Computed values

r2SCAN+rVV10 predicts that tetragonal Ba4Sb2N in I4/mmm has a barium 5p occupation number per atom of 6.0, a centroid of the occupied Ba 5p PDOS (E_F = 0) of -13.00 eV, an antimony 5s occupation number per atom of 1.8, a centroid of the occupied Sb 5s PDOS (E_F = 0) of -7.55 eV, an antimony 5p occupation number per atom of 4.8 and a centroid of the occupied Sb 5p PDOS (E_F = 0) of -0.69 eV.
DFT-r2SCAN predicts that the 193Ir Mössbauer parameters of tetragonal La2MnIr4Ga3 in P-4m2 has an average isomer shift relative to Ir metal of 0.65 mm/s.